Computed values

According to DFT (LDA), a neutral Ge vacancy (site 3 of 4) in Si3Ge5 (Pmm2) (under +0.75% of biaxial strain in the (100) plane ({110} on the underlying cubic axes), 32-atom cell, Ge-rich) (remark: doubtful) has a defect formation energy of 3.37 eV.
At the MACE-MPA-0 (machine-learned potential) level, a neutral vacancy on the Ge sublattice (VGe) (site 2 of 4) in ordered Si0.5Ge0.5 (P3m1, #156) (supercell of 32 atoms, under germanium-rich conditions) shows a defect formation energy of 2.49 eV.
According to DFT-r2SCAN, a neutral native C interstitial (C(i)) in HfTaNbC3 (I4mm, #107) (vs. pure elements, 30 atoms/cell) has a defect formation energy of 4.49 eV.
According to DFT-r2SCAN, a neutral Te-on-Hg antisite (TeHg) in ordered Cd0.5Hg0.5Se0.5Te0.5 (Pmm2, #25) (vs. pure elements, 32 atoms/cell) has a defect formation energy of 1.83 eV.
At the DFT-PBE level, a neutral Sn-on-S antisite (SnS) in a sheet of SnS2 (supercell of 36 atoms, under tin-rich conditions) shows a defect formation energy of 0.78 eV.
According to DFT-PBE, a neutral Ni-on-Mn antisite (NiMn) in Li2MnNiO4 (I-4m2, #119) (vs. pure elements, 32 atoms/cell) has a defect formation energy of 2.37 eV.
According to rev-vdW-DF2, a neutral Te-on-Pt antisite (next to 2 S and 4 Se) in Pt3TeSSe4 (Cm) (27-atom cell, from the pure elements) has a defect formation energy of 1.41 eV.
At the DFT (LDA) level, a neutral vacancy on the Hf sublattice (VHf) (next to 6 S) in ordered Hf0.5Zr0.5S1.5Se0.5 (P3m1, #156) (vs. pure elements, 36 atoms/cell) (remark: doubtful: it includes the strain energy of another functional's geometry) shows a defect formation energy of 7.49 eV.
At the DFT-PBEsol level, a neutral Li vacancy in Li2VAlO4 (Pmmn) (32-atom cell, from the pure elements) shows a defect formation energy of 1.34 eV.
According to DFT-r2SCAN, a neutral vacancy on the In sublattice (VIn) (site 4 of 5) in ordered InP0.6Sb0.4 (Cm, #8) (vs. pure elements, 30 atoms/cell) (remark: doubtful) has a defect formation energy of 2.96 eV.
At the DFT-PBE level, a neutral Hg vacancy (site 3 of 3) in Cd3Hg3Se2Te4 (P3m1) (36-atom cell, from the pure elements) (remark: doubtful) shows a defect formation energy of 1.65 eV.
According to PBE+D3(BJ), a neutral Se vacancy (site 4 of 7) in W3MoSSe7 (P3m1) (36-atom cell, from the pure elements) has a defect formation energy of 3.08 eV.
At the DFT-PBEsol level, a neutral Ge vacancy in rutile GeO2 (P42/mnm) (24-atom cell, Ge-rich) shows a defect formation energy of 11.63 eV.
According to DFT-PBEsol, a neutral native Se interstitial (Se(i)) in rock-salt YSe (Fm-3m, #225) (supercell of 32 atoms, under yttrium-rich conditions) (remark: doubtful) has a defect formation energy of 5.95 eV.
According to DFT-PBE, a neutral vacancy on the Ca sublattice (VCa) in Ca2NI (R-3m, #166) (vs. pure elements, 28 atoms/cell) (remark: doubtful: it includes the strain energy of another functional's geometry) has a defect formation energy of 4.68 eV.
At the DFT-r2SCAN level, a neutral N vacancy (site 1 of 2) in δ-MoN (P63mc) (32-atom cell, N-rich) shows a defect formation energy of 1.94 eV.